Calculated properties

Calculations on HfO2 with the monoclinic P21/c structure, Ni acceptors on 9.38% of the cation sublattice, O-site vacancies (4.69%) providing charge compensation (0 GPa, Hf29Ni3O61 quasirandom supercell, single configuration) with r2SCAN+rVV10 (remark: an electronic state is unsure) yield a mean Born effective charge of Ni of 2.15 e, a mean Born effective charge of Hf of 5.06 e and a mean Born effective charge of O of -2.51 e.

With r2SCAN+rVV10, we obtain for t-HfO2:Ni (P42/nmc) with 3.12% Ni on the cation sublattice and 1.56% charge-compensating V_O on the O sublattice (0 GPa, Hf31NiO63 quasirandom supercell, single configuration) (remark: the tetragonal cell is distorted, and is tetragonal only on average; the cell is held, and may deform if free; the atoms moved further after the cell was relaxed, which leaves some stress) a mean Born effective charge of Ni of 2.15 e, a mean Born effective charge of Hf of 5.22 e and a mean Born effective charge of O of -2.60 e.

Calculations on HfO2:Ni (Pca2₁, 6.25% cation-site substitution, 3.12% of O sites vacant for charge balance) (0 GPa, Hf30Ni2O62 quasirandom supercell, single configuration) with r2SCAN+rVV10 yield a mean Born effective charge of Ni of 2.14 e, a mean Born effective charge of Hf of 5.16 e and a mean Born effective charge of O of -2.57 e.

With r2SCAN+rVV10, we obtain for ZrO2:Ni (Pca2₁, 9.38% cation-site substitution, 4.69% of O sites vacant for charge balance) (0 GPa, Zr29Ni3O61 quasirandom supercell, single configuration) a mean Born effective charge of Ni of 2.14 e, a mean Born effective charge of Zr of 5.32 e and a mean Born effective charge of O of -2.64 e.